DFT results

crystal  method  Hf-N distance to the leaving ligand in the reactant [Å]  total Wiberg-Mayer bond order to the leaving ligand  relaxed force constant of the bond that breaks [N/m]  Bader charge on the leaving ligand in the reactant [e]  electronic dissociation energy to unrelaxed fragments [kJ/mol]
gas-phase reaction Hf(NH2)2(NMe2)2 → Hf(NH2)(NMe2)2 + NH2  PBE0-D3(BJ)  2.044  0.99  295  -0.65  458
gas-phase reaction Hf(OMe)4(NMe3) → Hf(OMe)4 + NMe3  PBE0-D3(BJ)  2.464  0.26  73  0.06  123